Formula	Space group	Case	experimental value	Theory	Remark	Result
AlCr₂C	#166	(112̄0) facet, 5.6 Å film	-	PBEsol	-	surface formation energy 2.89 J m-2
BaRhO6I	P312	(11-20) surface, 5.2 Å film	-	r2SCAN	-	E_vac − E_CBM 4.53 eV
Al₃Ni₃PtRu	#38	-	-	PBEsol	-	mean density of states in a window of roughly ±0.4 eV centred on E_F 0.612 states/eV per atom
Ho2SbO2	I4/mmm	-	-	PBEsol	-	atomic volume 19.0 Å3/atom
Be₂MgN₂	#164	(101̄1) facet, 11.4 Å film	-	HSE06	-	surface formation energy 1.17 J m-2
In₃Ag₇	#12	(100) facet, 14.6 Å film	-	BEEF-vdW	doubtful	mean density of states in a window of roughly ±0.2 eV centred on E_F 0.353 states/eV per atom
GaSrBa₂	#123	Rb substitutional on Ba, 1 in 16	-	vdW-DF	-	mean density of states in a window of roughly ±0.4 eV centred on E_F 1.048 states/eV per atom
In4Al4N2As3P3	Cm	-	-	PET-MAD-S 1.6 (machine-learned potential)	-	bulk modulus K 77 GPa
CaNaP	#216	(110) facet, 4.7 Å film	-	PBEsol	-	E_vac − E_CBM 2.42 eV
Cu₂Sb₂S₅	#12	-	-	optB88-vdW	-	mean density of states in a window of roughly ±0.2 eV centred on E_F 0.562 states/eV per atom
Mg₂Sr₃	#127	Ba substitutional on Sr (4-fold site), 1 in 18	-	r2SCAN	-	volume change per atom 0.647 %
HPbOI	-	P substitutional on O in a sheet, 16.7% P	-	HSE06	-	calculated highest occupied to lowest unoccupied eigenvalue gap 0.793 eV; largest on-site spin moment 0.093 Bohr magnetons
Fe	#139	-	Fe (γ (fcc), Fm-3m): ordered moment = 0.7 μB (for Fe, approximate, metastable γ-Fe at low temperature)	optB86b-vdW	-	mean density of states in a window of roughly ±0.4 eV centred on E_F 1.668 states/eV per atom; largest on-site spin moment 0.000 Bohr magnetons
NiCoLaP₂	-	thin film exposing the (100) face, about 8 Å thick	-	BLYP	-	mean density of states in a window of roughly ±0.2 eV centred on E_F 0.649 states/eV per atom; largest on-site spin moment 0.003 Bohr magnetons
Ga₃PtMg	#107	(100) facet, 7.6 Å film	-	r2SCAN+rVV10	doubtful	mean density of states in a window of roughly ±0.2 eV centred on E_F 0.324 states/eV per atom
GeHfO3	R3m	(11-20) surface, 5.8 Å film	-	HSE06	-	calculated direct gap E_g,dir 4.684 eV
GaInSc₆	#123	Si substitutional on Ga, 1 in 4	-	r2SCAN+SOC	-	mean density of states in a window of roughly ±0.4 eV centred on E_F 1.321 states/eV per atom
Cu₄Ag₅	#146	Au substitutional on Ag (site 1 of 3), 20% Au	-	HSE06	-	mean density of states in a window of roughly ±0.4 eV centred on E_F 0.236 states/eV per atom
MgCuSnS4	Imma	Sb substituting for Mg, 1 in 4	-	WC	-	mean density of states in a window of roughly ±0.4 eV centred on E_F 0.410 states/eV per atom
Sn₂V	#140	-	-	r2SCAN	-	a-axis length 6.765 Å; cell length c 5.267 Å; mass density 7.946 g/cm³; average nearest-neighbor distance ⟨d_NN⟩ 2.780 Å; minimum distance between any two atoms 2.634 Å
ZnTiO3	Cmc21	-	-	WC	doubtful	electron effective mass m* 1.96 m_0
Pb₃SSeTe	#12	(100) facet, 6.5 Å film	-	MS-B86bl	doubtful: it includes the strain energy of another functional's geometry	surface formation energy 0.38 J m-2
Cd₂MgSTe₂	#8	-	-	PBEsol+D3(BJ)	-	electron effective mass m* 0.12 m_0
TaLa₂NaO₆	#146	neutral vacant La site (site 2 of 2), 30-atom cell	-	PBEsol	-	net spin magnetisation per cell 3 Bohr magnetons; largest on-site spin moment 0.356 Bohr magnetons
W3GeSi5	I4mm	(110) surface, 4.6 Å film	-	r2SCAN+SOC	doubtful: it includes the strain energy of another functional's geometry	surface formation energy 2.20 J m-2
Sr2NiPt5Ga8	Imma	far pair	-	PBEsol	-	mean density of states in a window of roughly ±0.4 eV centred on E_F 0.442 states/eV per atom; defect pairing energy (negative when pairing is favourable) -0.026 eV
In₃RhIr₂Mg₃	#189	neutral B in an interstitial position, 27-atom cell	-	HSE12	-	mean density of states in a window of roughly ±0.4 eV centred on E_F 0.291 states/eV per atom
GaCoIrSc	#216	(110) facet, 8.6 Å film	-	HSE06	-	calculated E_gap 0.00 eV
Y3AlN	Pm-3m	Si substituting for Al, 1 in 8	-	HSE06	-	mean density of states in a window of roughly ±0.4 eV centred on E_F 0.365 states/eV per atom
FeSbO₄	#65	-	-	r2SCAN	-	total magnetic moment per atom 0.83 μB per atom
Co2PtTe6	P-31m	(10-10) surface, 11.6 Å film	-	BEEF-vdW	-	mean density of states in a window of roughly ±0.2 eV centred on E_F 0.648 states/eV per atom
AlTlPo₂	#140	(101) facet, 10.7 Å film	-	sX-LDA	-	E_vac − E_CBM 3.83 eV